GB diffusion of Cl in fcc Ir, Σ9 (221)[11̄0] symmetric tilt boundary by r2SCAN (remark: this method missed its lab check) => migration barrier of the pair of substitutional Cl and a vacancy on Ir sites (along [1-10]) 2.21 eV, migration barrier of the pair of substitutional Cl and a vacancy on Ir sites (along [11-4]) 2.52 eV, migration barrier of the Cl interstitial or interstitialcy (along [1-10]) 0.53 eV, migration barrier of the Cl interstitial or interstitialcy (along [11-4]) 2.53 eV